Calculated properties

## monoclinic hafnium dioxide, C dopant on an O site paired with a Sc dopant on a Hf site (C_{O}–Sc_{Hf}), charge +2, spin 1/2, on the O site with 3 Hf at a mean 2.08 Å, about C1 symmetry, nucleus: Hf with 6 O at 2.03 to 2.29 Å and 1 C at 2.44 Å, 2.44 Å from the atom with the most spin
PBEsol on HSE06 geometries results
N↑ − N↓ in the atom's Voronoi cell: 0.057 electrons

## β-Si3N4 [P63/m], Cd on Si's site, charge -2, no free-carrier scattering, 1e20 defects/cm³, averaged over directions
r²SCAN + T-matrix and Boltzmann transport results
remark: this method missed its lab check on dopants that give free carriers; this method makes the pure crystal's conductivity far too high
phonon thermal conductivity at 300 K with the defect's mass mismatch but unchanged force constants: 89.0 W m⁻¹ K⁻¹

## molybdenite (molybdenum(IV) sulfide) [P6₃/mmc], P dopant on a S site paired with a vacancy on the Mo sublattice (P_{S}–V_{Mo}), 2H phase, at the experimental lattice parameters, q = -3
r2SCAN meta-GGA results
remark: such values missed their lab check, which had only other elements; an unsure alignment
initial-state S 2p core-level binding-energy shift relative to the perfect crystal, averaged over 2 atoms 3.9 Å from the defect center: -1.06 eV
initial-state Mo 3d core-level binding-energy shift relative to the perfect crystal, averaged over 2 atoms 4.1 Å from the defect center: -1.17 eV

## gas-phase dissociative ionization e⁻ + Cr(CO)5(SMe2) → Cr(CO)4(SMe2) + CO⁺ + 2 e⁻
r²SCAN-D4//ωB97X-D3(BJ) results
remark: not checked against measurements
thermochemical threshold at 0 K: 15.56 eV